| crystal | method | remark | result |
|---|---|---|---|
| I4/mmm In(110) on Imm2 SrSi6N8(100) | r2SCAN+rVV10 | this method failed a lab check: work of separation | work of separation 1.47 J/m2 |
| tetragonal AlInAs₂(100) [zincblende (110)] covered by cubic TiTc(100) | r2SCAN+rVV10 with HSE06 band edges | this method failed a lab check: a barrier's change between two metals on one substrate | n-type SBH 0.63 eV; p-type SBH 0.77 eV |
| In0.875Ga0.125As/InAs0.625P0.375 on InP(001) | HSE06 + SOC | - | conduction band step from In₀.₈₇₅Ga₀.₁₂₅As to InAs₀.₆₂₅P₀.₃₇₅ 0.167 eV; valence band step from InAs₀.₆₂₅P₀.₃₇₅ to In₀.₈₇₅Ga₀.₁₂₅As 0.161 eV; theoretical band gap of In₀.₈₇₅Ga₀.₁₂₅As 0.369 eV; theoretical band gap of InAs₀.₆₂₅P₀.₃₇₅ 0.697 eV |
| orthorhombic sodium magnesium fluoride (001)/trigonal silica(101̄0) | r2SCAN+rVV10 | - | shortest interatomic distance across the interface 1.63 angstrom |
| gallium nitride/Al₀.₈La₀.₂O₁.₂₉N₀.₁₄ interface | r2SCAN with hybrid band edges | a learned potential made the glass; this method failed a lab check: barrier for electrons | conduction band offset (Al₀.₈La₀.₂O₁.₂₉N₀.₁₄ minus GaN) 2.163 eV |
| aluminum(111)/lanthanum scandate (100) interface | r2SCAN+rVV10 with HSE06 band edges | - | n-type SBH 1.80 eV |
| cubic cobalt(100)/tetragonal silver aluminum sulfide (103) | r2SCAN+rVV10 | - | shortest interatomic distance across the interface 2.21 angstrom; interface dipole Δ -1.53 eV |
| Ir(111) on LaAlO3(10−14) (rhombohedral perovskite structure) | r2SCAN+rVV10 | this method failed a lab check: a work of adhesion's change between two substrates | work of separation 1.36 J/m2; metal–substrate work of adhesion W_a (not exceeding 2σ_metal) 1.36 J/m2; Young–Dupré contact angle 122 ° |
| cubic nickel monoaluminide (110)/trigonal lanthanum oxide (011̄1) | r2SCAN+rVV10 | - | shortest interatomic distance across the interface 1.85 angstrom; interface dipole Δ 2.27 eV |
| I4/mcm W5Si3(110) on I-43d Th3Sb4(110) | r2SCAN+rVV10 | this method failed a lab check: work of separation | work of separation 2.21 J/m2 |
| P-4m2 Ga2AsP(100) [zincblende (110)] on P4/nmm SnO(001) | r2SCAN+rVV10 | - | work of separation 0.52 J/m2; shortest interatomic distance across the interface 2.73 angstrom; interface dipole Δ 0.84 eV |
| dinickel silicide/silicon(111) interface, with Mo segregated at the interface | r2SCAN | - | interface energy per unit area 0.49 J/m2 |
| tetragonal iron trigallide (001)/cubic niobium iron antimonide (100) | r2SCAN+rVV10 with HSE06 band edges | - | valence band step from NbFeSb to FeGa₃ 0.47 eV; conduction band step from NbFeSb to FeGa₃ 0.14 eV |
| junction between Ba₀.₅Pb₀.₅Sn₀.₅Ge₀.₅O₃ and lanthanum indate grown on LaScO₃(001) | a dielectric-dependent hybrid + SOC | - | valence band step from LaInO₃ to Ba₀.₅Pb₀.₅Sn₀.₅Ge₀.₅O₃ -0.227 eV; theoretical band gap of Ba₀.₅Pb₀.₅Sn₀.₅Ge₀.₅O₃ 1.860 eV; theoretical band gap of LaInO₃ 4.882 eV |
| Li(110) on B-ended TiB2(0001) (aluminium diboride structure) | r2SCAN+rVV10 | - | work of separation 4.48 J/m2; metal–substrate work of adhesion W_a (not exceeding 2σ_metal) 1.10 J/m2; Young–Dupré contact angle 0 °; interlayer distance at the interface 1.48 angstrom |
| crystalline Cr₃Pt/alumina interface, with 7 interfacial O atoms per nm² | r2SCAN | a learned potential made the glass | vacuum work function of the separated metal slab 5.259 eV; unrelaxed work of separation 1.555 J/m2 |